DFT results

VNa3F6 (P21/c, no. 14) was studied in r2SCAN+U, where its energy above hull equals 0.0 meV/atom and its density equals 3.15 g/cm³. In the lab, it shows a density of 3.09 g/cm³ (cryolite, powder).

Within r²SCAN, Ag2SrBaSe2F2 (P4mm, no. 99) is found to have an energy above hull of 7 meV/atom, a cohesive energy of 4.31 eV/atom and a density of 6.19 g/cm³.